DFT results

Within DD-PBE0 on HSE06 geometries, the complex formed by a vacant O site and a substitutional Si impurity at the Hf site in m-hafnium dioxide (charge +1, spin 1/2, on the O site with 3 Hf at a mean 2.08 Å, about C1 symmetry, nucleus: Hf with 6 O at 2.02 to 2.24 Å, with the most spin) (remark: hardly checked against measurements for such a metal; this charge is never the stable one; the orbital term is left out, and may be large; the isotropic part lacks core polarization) is found to have an isotropic component of the ¹⁷⁷Hf hyperfine tensor of 252 MHz and an axial part (A∥ − A_iso)/2 of the ¹⁷⁷Hf hyperfine tensor of 15.5 MHz.